| compound | symmetry | functional | remark | theoretical onset above band gap [eV] | onset of direct absorption at 10 per μm [eV] | direct absorption at 589 nm [per μm] | efficiency of an ideal solar cell 0.5 μm thick by direct absorption [%] |
|---|---|---|---|---|---|---|---|
| CsScPuBr6 | C2 | r²SCAN+rVV10 shifted to the HSE06 gap | - | 0.05 | 0.90 | 1.1 | 20.3 |
| BaSr2Al2P4 | #12 | r²SCAN+rVV10 shifted to the HSE06 gap | - | 0.32 | 2.62 | 4.6 | 22.4 |
| KCoMnCl6 | #1 | r²SCAN+U+rVV10 shifted to the HSE06 gap | - | 0.35 | 2.18 | 0.090 | 19.2 |
| PrSmBr5 | #11 | r²SCAN+rVV10 shifted to the HSE06 gap | 4f levels left out | 0.20 | 1.88 | 13 | 23.6 |
| Sr4Y2Fe6O15 | #42 | r²SCAN+U shifted to the HSE06 gap | - | 0.10 | 2.45 | 4.2 | 27.9 |
| LaBiSe3 | #11 | r²SCAN+rVV10 shifted to the HSE06 gap | - | 0.13 | 2.18 | 6.7 | 28.3 |
| K3PtO2 | #58 | r²SCAN shifted to the HSE06 gap | - | 0.28 | 4.15 | 2.3 | 6.0 |
| CsNa2CrS4 | I-42m | r²SCAN+rVV10 shifted to the HSE06 gap | - | 0.26 | 2.49 | 0.00 | 14.4 |